DFT (r2SCAN) predicts that a substitutional antimony impurity at the cadmium site (Sb_Cd) in CdTe (defect charge of +1) has a Te Bader charge averaged over 4 atoms located 3.0 Å from the center of the defect of -0.55 e and a Cd Bader charge averaged over 11 atoms located 4.7 Å from the center of the defect of 0.60 e.